First-principles data

Q: What does ωB97M(2)//PBE0-D3(BJ) give for the gas-phase reaction Cu(hfac)(PF3) → Cu(hfac) + PF3 (hfac: hexafluoroacetylacetonato) (remark: this method missed its lab check)?
A: The bond dissociation enthalpy at 298 K is 156.4 kJ/mol.

Q: What does ωB97M-V//PBE0-D3(BJ) give for the gas-phase reaction Sc(hfac)3 → Sc(hfac)2 + hfac (hfac: hexafluoroacetylacetonato) (remark: not checked against measurements; the functionals disagree widely)?
A: The bond dissociation enthalpy at 298 K is 474.4 kJ/mol, the reaction free energy at 298 K and 1 bar is 409 kJ/mol, the reaction free energy at 500 K and 1 bar is 362 kJ/mol and the reaction free energy at 700 K and 1 bar is 315 kJ/mol.

Q: What does CCSD(T)//PBE0-D3(BJ) give for the gas-phase reaction GeH2Et2 → GeHEt2 + H?
A: The bond dissociation enthalpy at 298 K is 359.1 kJ/mol.

Task: estimate the r2SCAN-D4//PBE0-D3(BJ) result for the gas-phase reaction RuCp(dmpd) → RuCp + dmpd (dmpd: 2,4-dimethylpentadienyl) (remark: not checked against measurements).
Answer: bond dissociation enthalpy at 298 K 498.7 kJ/mol

Q: What does ωB97M(2)//PBE0-D3(BJ) give for the gas-phase reaction MoCpEt(CO)3 → MoEt(CO)3 + Cp (remark: not checked against measurements)?
A: The bond dissociation enthalpy at 298 K is 421.2 kJ/mol.

Task: estimate the CCSD(T)//PBE0-D3(BJ) result for the gas-phase reaction InCl2(NMe2) → InCl(NMe2) + Cl (remark: not checked against measurements).
Answer: bond dissociation enthalpy at 298 K 357.6 kJ/mol

Q: What does r2SCAN-D4//PBE0-D3(BJ) give for the gas-phase reaction Sc(OiPr)3 → Sc(OiPr)2 + OiPr (remark: not checked against measurements)?
A: The bond dissociation enthalpy at 298 K is 456.9 kJ/mol.

Task: estimate the ωB97M-V//PBE0-D3(BJ) result for the gas-phase reaction Ga(SiH3)3 → Ga(SiH3)2 + SiH3 (remark: not checked against measurements).
Answer: bond dissociation enthalpy at 298 K 276.4 kJ/mol, reaction free energy at 298 K and 1 bar 232 kJ/mol, reaction free energy at 500 K and 1 bar 201 kJ/mol and reaction free energy at 700 K and 1 bar 169 kJ/mol